Computed values

B2GP-PLYP-D3(BJ)//ωB97X-D3(BJ) predicts that the gas-phase dissociative electron attachment e⁻ + Se(iPr)2 → Se(iPr) + iPr⁻ (remark: not checked against measurements) has a 0 K thermochemical threshold energy of 2.85 eV.
r2SCAN-D4//ωB97X-D3(BJ) gives the gas-phase ion-pair formation e⁻ + Sc(OH) → Sc⁺ + OH⁻ + e⁻ (remark: not checked against measurements; an electronic state is unsure) a 0 K thermochemical threshold energy of 9.64 eV.
r2SCAN-D4//ωB97X-D3(BJ) gives the gas-phase dissociative electron attachment e⁻ + Cu(OiPr) → Cu⁻ + OiPr (remark: not checked against measurements) a 0 K thermochemical threshold energy of 1.40 eV.
CCSD(T)//ωB97X-D3(BJ) predicts that the gas-phase dissociative ionization e⁻ + W(O)H → WO⁺ + H + 2 e⁻ (remark: not checked against measurements; some of this molecule's thresholds have a large triples correction) has a 0 K thermochemical threshold energy of 10.54 eV.
B2GP-PLYP-D3(BJ)//ωB97X-D3(BJ) gives the gas-phase dissociative electron attachment e⁻ + BMe2(SMe) → BMe2 + SMe⁻ (remark: not checked against measurements) a 0 K thermochemical threshold energy of 2.76 eV.
ωB97M-V//ωB97X-D3(BJ) gives the gas-phase dissociative electron attachment e⁻ + HfCl2(NEtMe) → HfCl(NEtMe)⁻ + Cl (remark: not checked against measurements) a 0 K thermochemical threshold energy of 4.64 eV.
r2SCAN-D4//ωB97X-D3(BJ) gives the gas-phase ion-pair formation e⁻ + InMe2(OH2) → InMe(OH2)⁺ + CH3⁻ + e⁻ (remark: not checked against measurements) a 0 K thermochemical threshold energy of 7.90 eV.
B2GP-PLYP-D3(BJ)//ωB97X-D3(BJ) gives the SnCl₂⁻ + CO channel of dissociative attachment to SnCl₂(CO) in the gas phase (remark: not checked against measurements) a 0 K thermochemical threshold energy of -1.36 eV.